DFT results

Q: What does r2SCAN+SOC give for As1 Au2 Cu1 Se4 (space group No. 121)?
A: The volume per atom is 24 Å3/atom.

Q: What does GGA-PBEsol give for Ni2 Pt1 Si4 (space group No. 166)?
A: The volume per atom is 13 Å3/atom.

Q: What does r²SCAN give for Si8 Ti1 V1 W2 (space group No. 123)?
A: The volume per atom is 13 Å3/atom.

Task: estimate the HSE06 result for Cr1 O3 Sb1 (space group No. 161) (remark: doubtful).
Answer: volume per atom 12 Å3/atom

Task: estimate the GGA-PBEsol result for ordered W₀.₈Mo₀.₂N (space group No. 187).
Answer: volume per atom 10 Å3/atom

Q: What does GGA-PBEsol give for N8 Si3 Zr3 (space group No. 166)?
A: The volume per atom is 11 Å3/atom.

Task: estimate the r²SCAN result for Ba1 Ge1 Si2 Zn4 (space group No. 123).
Answer: volume per atom 19 Å3/atom

Q: What does r²SCAN give for Mo2 Si4 Ta1 V1 (space group No. 25)?
A: The volume per atom is 15 Å3/atom.